- rhombohedral BaRh2Zn (space group R3m, no. 160): DFT-PBEsol lowest optical phonon at the zone centre (negative if imaginary) 47.45 cm⁻¹
- trigonal Co2AlSi2 (space group P-3m1, no. 164), scandium substitutional on aluminum (ScAl), substituted fraction x = 1/9: DFT-HSE06 density of states within about 0.4 eV of the Fermi level 0.243 states/eV per atom
- monoclinic Cd2OS(010) slab (space group Cm, no. 8), 7.7 Å thick layer: DFT-r2SCAN ionization potential 6.03 eV
- BaH2TeO2F4 (space group Pmn21): DFT-HSE06 volume 14.0 Å³ per atom
- trigonal Na2Nb2Se3S (space group P3m1, no. 156), neutral sulfur vacancy (VS), supercell of 32 atoms: r2SCAN+D3(BJ)-ATM theoretical widest gap near the Fermi level 0.491 eV, theoretical gap between filled and empty levels 0.491 eV
- Pb4CdS3Se2 (space group I4mm), (100) surface, 8.4 Å film: DFT-HSE06 theoretical smallest direct gap 1.868 eV
- monoclinic HfTiSe2Te2 (space group Cm, no. 8), two-dimensional crystal, thickness of 3 layers: rVV10 cleavage energy 0.44 J/m²
- ScSb (space group P63/mmc), (11-20) surface, 10.2 Å film: DFT-PBEsol (remark: doubtful) density of states within about 0.2 eV of the Fermi level 0.399 states/eV per atom